First-principles data

compound; symmetry; functional; result
Ta₄NbRh; Cmmm; r²SCAN; "reflectance (450 nm) 62 %; reflectance (550 nm) 64 %; reflectance (633 nm) 64 %; reflectance (650 nm) 64 %"
FeP2O7; Cc; HSE06; computed band gap 2.16 eV
UIrGa; P6̄2m; r²SCAN; "nearest neighbours (Ir–Ga) 2.61 Å; nearest neighbours (U–Ir) 2.90 Å"
VMn₂CoIr₂Ga₂; P4̄m2; r²SCAN; "interband ε2 (3 eV) 21; interband ε2 (5 eV) 9.8"